Task: estimate the r2SCAN result for Ga5Zr4 [I4/mmm].
Answer: net spin moment 0.00 Bohr magnetons per atom

Task: estimate the r2SCAN+rVV10 result for Gd2Os [Pnma] (remark: the magnetic order is undecided).
Answer: net spin moment 4.86 Bohr magnetons per atom

Q: What does r2SCAN+rVV10 give for Y2In2Se5 [P3m1]?
A: The net spin moment is 0.00 Bohr magnetons per atom.

Task: estimate the r2SCAN result for CuTiSi [Pnma].
Answer: net spin moment 0.00 Bohr magnetons per atom

Q: What does r2SCAN give for In2ZnGd [C2/m] (remark: the magnetic order is undecided)?
A: The net spin moment is 0.00 Bohr magnetons per atom.

Q: What does HSEsol give for InScS3 [Cmc21]?
A: The net spin moment is 0.00 Bohr magnetons per atom.

Q: What does r2SCAN give for TlTaTi2 [P4/mmm]?
A: The net spin moment is 0.00 Bohr magnetons per atom.

Task: estimate the PBEsol result for TiW [Cmmm].
Answer: net spin moment 0.00 Bohr magnetons per atom